When substitutional La on the Hf site at the 90° head-to-tail (011) domain wall of orthorhombic Pca2_1 HfO2 (twin law (a,b,c) → (a,c,b), defect of charge -1 at (0, 0, 0) in the nonpolar parent-phase cell, 1 defect/74 Å² of wall) is calculated with PBEsol on r²SCAN+rVV10 geometries (remark: not checked against measurements; the periodic cell distorts the wall's potential step; uncorrected for its images' field, which can attract the wall), the absolute value of the defect energy difference between the two domains is 0.001 eV.
When Gd_Hf–V_O complex at the 180° (010) domain wall in orthorhombic Pca2_1 HfO2 (opposite sign of tetragonal distortion in the two domains, no polar-layer offset, local Pbca structure, defect of charge +1 at fractional coordinates (0, 0, 0) and (0.25, -0.25, -0.25) of the paraelectric parent, 3-coordinated oxygen site, wall area 53 Å² per defect) is calculated with PBEsol on r²SCAN+rVV10 geometries (remark: not checked against measurements; the defect partly reverses its neighbours; the defect changes its form as the wall passes; the defect's form is only metastable; uncorrected for its images' field, which can attract the wall), the absolute value of the defect energy difference between the two domains is 0.198 eV.
When Ti impurity replacing Hf at the 180° DW on (100) in the polar o-phase (Pca2_1) of HfO2 (tetragonal mode in phase across the wall, in-register polar layers, 0 charge state, defect position (0, 0, 0) in nonpolar parent cell units, one defect every 51 Å² of wall) is calculated with LDA on r²SCAN+rVV10 geometries (remark: not checked against measurements), the absolute value of the defect energy difference between the two domains is 0.001 eV.
We ran HSE06 on r²SCAN+rVV10 geometries on Y in place of Zr paired with a vacancy of O at the 180° domain wall on (010) in polar orthorhombic (Pca21) ZrO2 (with the tetragonal pattern kept and the polar layers in register, charge +1, defect at (0, 0, 0) and (-0.25, -0.25, -0.25) of the non-polar parent's cell, 3-fold O site, one defect per 54 Å² of wall) (remark: not checked against measurements; the defect's form is only metastable; uncorrected for its images' field, which can attract the wall) and found that its absolute value of the defect energy difference between the two domains is 0.038 eV.